Simulation summary

1. amorphous In2O3, O atom (bonded to 3 In at 2.09 to 2.15 Å) (the lower in coupling of 2 such), defect-free, quenched sample 2: r²SCAN with semicore states (remark: such values missed their lab check; a learned potential made the glass) quadrupole coupling C_Q of ¹⁷O 3.75 MHz
2. gaseous Zn(OAc)2⁻, doublet, anion of: bis(acetato)zinc: ωB97X-D3(BJ) Hirshfeld charge on the Zn atom 0.17 e, least positive Hirshfeld charge on one acetato ligand -0.59 e, most positive Hirshfeld charge on one acetato ligand -0.58 e, Hirshfeld spin population on the Zn atom 0.82, Hirshfeld spin population on each acetato ligand 0.09
3. an isolated pair of neutral Mg and Hf atoms, lowest electronic state found, spin-unrestricted: scalar-relativistic r²SCAN expectation value of S² (0.6 Å apart) 2.01, expectation value of S² (0.7 Å apart) 0.00, expectation value of S² (0.8 Å apart) 0.00, expectation value of S² (0.9 Å apart) 0.00, expectation value of S² (1 Å apart) 6.08, expectation value of S² (1.1 Å apart) 6.13
4. wz-AlN with a cation-site Sc concentration of 8.33%, (0001) film at +1% biaxial strain, one quasi-random Al44Sc4N48 cell, uniform polarization reversal through the layered hexagonal structure: r²SCAN+rVV10 volume per cation site (at the transition state) 19.04 Å³, c/a ratio (at the transition state) 1.376, calculated band gap (at the transition state) 3.00 eV
5. LuNiSn (Pnma), r2SCAN structure, axes b < a < c: HSE06 + Boltzmann transport with a constant mean free path (remark: the same calculation in r2SCAN missed its lab check) apparent carrier density from the size of the mean Hall coefficient at 295 K 3.19 ×10²² cm⁻³, Hall mobility at 295 K per nm of mean free path 1.14 cm²/(V s)
6. amorphous Al2O3 surface bearing 7.2 OH groups per nm², MoO2Cl2 adsorbed on a full inhibitor layer of benzotriazole (bound by benzotriazole + OH* → C6H4N3* + H2O; 3.6 per nm²), less one molecule per cell,, 1.11 nm² cell: transition-state theory on ωB97M-V//r²SCAN+rVV10 (remark: not checked against measurements; one patch of a glass that a learned potential made; the slab has a lower form; with estimated vibrations) Arrhenius activation energy of molecular desorption (400 °C) 1.27 eV, log10 of the rate constant of molecular desorption in s⁻¹ (250 °C) 6.1, log10 of the rate constant of molecular desorption in s⁻¹ (400 °C) 8.9, log10 of the rate constant of molecular desorption in s⁻¹ (550 °C) 10.6
7. a single Mo adatom at a close-packed step of Ta(110): transition-state theory on r²SCAN+rVV10 with PBEsol's prefactor (remark: this method missed its lab check on barriers; the slab's magnetism may be an artefact) rate per path of hopping along the step's foot (25 °C) 2000 s⁻¹, rate per path of hopping along the step's foot (100 °C) 130000 s⁻¹, rate per path of hopping along the step's foot (250 °C) 1.5e+07 s⁻¹, rate per path of hopping along the step's foot (400 °C) 2.1e+08 s⁻¹
8. half-Heusler MgPtSb (F-43m), (110) top surface, current in that plane and perpendicular to [1-10], single crystal with fully diffuse surfaces: r²SCAN + a Boltzmann size-effect model (remark: not checked against measurements; its bulk resistivity comes from a calculation that missed its lab check) thin-film resistivity at 295 K (5 nm thick) 20.5 μΩ cm, thin-film resistivity at 295 K (10 nm thick) 16.4 μΩ cm, thin-film resistivity at 295 K (20 nm thick) 14.1 μΩ cm
9. an extra Cu atom in amorphous ZrO2, charge +2, Fermi level at mid-gap, mean over cells' lowest sites: HSE06 on r²SCAN geometries (remark: not checked against measurements; a learned potential made the glass) solution energy (against a free Cu atom) -3.03 eV
10. HCl* + O* → OH* + Cl* on Al3Ta (110), Al-terminated surface: optB88-vdW//rev-vdW-DF2 (remark: the same calculation in rev-vdW-DF2 missed its lab check; no saddle, as the path falls straight to the products; the top lies below the separated reactants or products) energy of the proposed path's top above the separately adsorbed reactants -0.19 eV
11. porous organosilicate glass (SiCOH) with two methyl groups to three Si (modelled as Si27C18O45H54), one triplet O2 molecule, at one cell's lowest site, centred 2.6 Å from the nearest atom of the undisturbed glass, closest contact O to H 2.58 Å: r²SCAN+rVV10 (remark: not checked against measurements; the glass is a bond-switching model; the search can miss sites where the gas takes an electron or reacts) solution energy (from the free gas, negative if bound) -0.21 eV, zero-point correction to the solution energy 0.02 eV
12. clean 2×1-reconstructed Si(001) surface, band of the antisymmetric Si-H stretch of SiH2 bonded to two Si (one mode per cell) at the reacting site after the step SiH2(g) → SiH2* (at the two atoms of one dimer (bare Si and bare Si)), 2.4 nm² cell: r²SCAN+rVV10 (remark: the product may have lower forms) mean length of the stretching bonds 1.483 Å, Cartesian force constant between the bond's two atoms (along the bond) 17.0 eV/Å²
13. the reaction CNH2* → CNH* + H* on Si-terminated C54-TiSi2(111): rev-vdW-DF2 (remark: this method missed its lab check) activation barrier from the adsorbed reactant 1.00 eV
14. gas-phase dissociative ionization e⁻ + SrCp → Sr⁺ + Cp + 2 e⁻: B2GP-PLYP-D3(BJ)//ωB97X-D3(BJ) (remark: not checked against measurements) thermochemical threshold energy at 0 K 8.71 eV
15. amorphous In-Ga-Zn oxide (In:Ga:Zn = 1:3:2), Zn atom (with a share of the trapped electrons; neighbours O at 1.96, 2.05 and 2.07 Å; nearest metal In at 2.67 Å; 2.99 Å from the defect) at interstitial H (charge -1; as a hydroxyl; nearest metals Ga at 2.4 Å, Zn at 2.6 Å, In at 2.9 Å, Zn at 3.0 Å and Zn at 3.0 Å): r²SCAN ΔSCF (remark: not checked against measurements; a learned potential made the glass; metals trap two of the electrons, and in HSE06 such forms are almost never as stable as charge +1; includes a lasting rearrangement of the glass; without the cell's charged background, about 0.2 eV higher per unit of positive charge) core-level Zn 2p binding-energy shift (relative to its element's mean in the defect-free film) 0.17 eV
16. reaction Co(CH2CHCH2)(CO)3(g) + 2 SiH4(g) → CoSi2(s) + 3/2 C2H2(g) + 3 CO(g) + 5 H2(g): optB88-vdW//rev-vdW-DF2 (remark: this method missed its lab check, putting depositions too far uphill) electronic reaction energy 4.34 eV, reaction free energy with each gas at 1 bar (200 °C) -0.22 eV, reaction free energy with each gas at 1 bar (300 °C) -1.04 eV, reaction free energy with each gas at 1 bar (400 °C) -1.88 eV